Calculated properties

Crystal  Case  Method  Remark  0 K thermochemical limit for the reaction [eV]
the gas-phase dissociative ionization e⁻ + SnCl4(PH3) → SnCl3(PH3) + Cl⁺ + 2 e⁻  -  CCSD(T)//ωB97X-D3(BJ)  not checked against measurements  16.40
dissociation of an isolated LaCl₂(NiPr₂) molecule into LaCl(NiPr₂) and Cl⁻ upon capture of a free electron  -  ωB97M-V//ωB97X-D3(BJ)  not checked against measurements  1.88
NbCl₄(AsH₃) + Cl⁺ + 2e⁻ channel in the electron ionization of gas-phase NbCl₅(AsH₃)  -  CCSD(T)//ωB97X-D3(BJ)  not checked against measurements  15.82
the gas-phase dissociative electron attachment e⁻ + Co(SiH3)(CO)3 → Co(SiH3)(CO)2⁻ + CO  -  CCSD(T)//ωB97X-D3(BJ)  not checked against measurements; some of this molecule's thresholds have a large triples correction; spin-contaminated  0.14
OsCl₄ + O⁺ + 2e⁻ channel in the electron ionization of gas-phase OsOCl₄  -  CCSD(T)//ωB97X-D3(BJ)  not checked against measurements; some of this molecule's thresholds have a large triples correction; a ground state's spin is unsure  18.30
the gas-phase ion-pair formation e⁻ + Sb(NEtMe)2(OH) → Sb(NEtMe)(OH)⁻ + NEtMe⁺ (rearranged) + e⁻  -  ωB97M-V//ωB97X-D3(BJ)  not checked against measurements  6.46
gas-phase dissociative electron attachment e⁻ + Ru(vtms)(CO)4 → Ru(vtms)(CO)3⁻ (rearranged) + CO  vtms: vinyltrimethylsilane  B2GP-PLYP-D3(BJ)//ωB97X-D3(BJ)  not checked against measurements  -0.51
the gas-phase ion-pair formation e⁻ + W(CO)4(NMe3) → W(CO)4⁻ + NMe3⁺ + e⁻  -  ωB97M-V//ωB97X-D3(BJ)  not checked against measurements  7.60
gas-phase ion-pair formation e⁻ + MoCl5(SMe) → MoCl5⁻ + SMe⁺ (rearranged) + e⁻  -  B2GP-PLYP-D3(BJ)//ωB97X-D3(BJ)  not checked against measurements  4.76
gas-phase dissociative ionization e⁻ + NiCl2(SMe2) → NiCl(SMe2) + Cl⁺ + 2 e⁻  -  CCSD(T)//ωB97X-D3(BJ)  not checked against measurements  15.97
gas-phase dissociative ionization e⁻ + SiPhCl3 → SiPhCl2⁺ + Cl + 2 e⁻  -  CCSD(T)//ωB97X-D3(BJ)  not checked against measurements  11.55
gas-phase dissociative ionization InCl₂(hmds) + e⁻ → InCl₂ + hmds⁺ (rearranged) + 2 e⁻  hmds: bis(trimethylsilyl)amido  PBE0-D3(BJ)//ωB97X-D3(BJ)  not checked against measurements  8.80